Calculated properties

| formula | system | functional | remark | quadrupole coupling C_Q of ¹⁷O [MHz] | field-gradient asymmetry η |
|---|---|---|---|---|---|
| a-InGaZnO (In:Ga:Zn = 1:3:2) | O atom (of a hydroxyl; neighbours Zn at 1.96 Å (which has 5 O), Zn at 2.03 Å (4 O), In at 2.56 Å (4 O); H at 0.974 Å; 0.97 Å from the defect) at interstitial H (charge -1; as a hydroxyl; nearest metals Zn at 2.4 Å, Zn at 2.4 Å, Zn at 2.4 Å, Ga at 2.6 Å and In at 2.7 Å) | r2SCAN | such values missed their lab check; a learned potential made the glass; metals trap two of the electrons, and in HSE06 such forms are almost never as stable as charge +1; includes a lasting rearrangement of the glass | -6.31 | 0.64 |